TaVS5 [Amm2] by DFT (PBEsol) -> density of states within about 0.2 eV of the Fermi level 0.549 states/eV per atom, spin polarisation near the Fermi level 32.45 %, largest spin moment on one atom 0.765 μB
AlCu3 [#25] by rSCAN -> density of states within about 0.2 eV of the Fermi level 0.266 states/eV per atom
Ni6GeSi [#123] by PBE+SOC (remark: doubtful) -> density of states within about 0.2 eV of the Fermi level 0.471 states/eV per atom
SmRh2InBi [#107] by DFT (LDA) -> density of states within about 0.2 eV of the Fermi level 2.588 states/eV per atom, spin polarisation near the Fermi level 81.24 %, largest spin moment on one atom 5.661 μB
NbReS4 [#187], P = 2 GPa by DFT (LDA) -> density of states within about 0.2 eV of the Fermi level 0.734 states/eV per atom
KTiPCl [#160], same cell size and shape as KTiPBr by DFT (LDA) -> density of states within about 0.2 eV of the Fermi level 0.586 states/eV per atom, mean Fermi velocity 0.906 10⁵ m/s, spin polarisation near the Fermi level 79.12 %, largest spin moment on one atom 0.674 μB
bct Sn [I4/mmm] by DFT (PBE) -> density of states within about 0.2 eV of the Fermi level 0.550 states/eV per atom, mean Fermi velocity 14.83 10⁵ m/s, shear modulus (Hill average) 7.95 GPa, Young's modulus (Hill average) 22.57 GPa, elastic constant C11 54.34 GPa, elastic constant C12 49.08 GPa; vs experimental value: Sn (I41/amd): shear modulus 20.8 GPa (polycrystal, rolled); Sn (tetragonal, I41/amd): Young's modulus 49.9 GPa
WMo2 [#164], (0001) in-plane biaxial strain of +0.5% by DFT (r2SCAN) -> density of states within about 0.2 eV of the Fermi level 0.505 states/eV per atom, mean Fermi velocity 7.927 10⁵ m/s, energy relative to the unstrained cell 1.030 meV/atom, mean in-plane stress, positive in tension 2.425 GPa
Ag3Cu2NiSn2 [#160], P = 12 GPa by DFT (LDA) -> density of states within about 0.2 eV of the Fermi level 0.328 states/eV per atom
MnFePt6 [Fm-3m] by DFT (PBE) (remark: doubtful) -> density of states within about 0.2 eV of the Fermi level 0.852 states/eV per atom
FeVAs2 [#164] by DFT (PBEsol) -> density of states within about 0.2 eV of the Fermi level 0.928 states/eV per atom, mean Fermi velocity 2.168 10⁵ m/s, spin polarisation near the Fermi level -31.67 %, largest spin moment on one atom 1.386 μB
PbGe5C2 [#156] by r2SCAN+rVV10 -> density of states within about 0.2 eV of the Fermi level 0.331 states/eV per atom